Within PBEsol, calcium trisulfide (P-421m, tetragonal) is found to have a second-order elastic constant C33 of 98.09 GPa, a second-order elastic constant C44 of 24.74 GPa, a highest Γ-point phonon frequency of the simulation cell of 446.9 cm-1, a νH of 0.252, a polycrystalline longitudinal sound velocity of 5.605 km s⁻¹ and an isotropic aggregate VS of 3.228 km s⁻¹. Within r2SCAN, Rb2NaGaI4 (P2/m, monoclinic) is found to have a Rb-site bond length averaged over the 6 nearest neighbours of 3.646 Å. Within SevenNet-l3i5 (machine-learned potential), YRuCoB2 (I-4m2) is found to have an atomic volume of 13.0 Å³/atom. Within PBEsol, wurtzite boron phosphide is found to have a computed bandgap energy of 0.83 eV. In experiments on BP (zinc blende, F-43m), the band gap is 2.0 eV.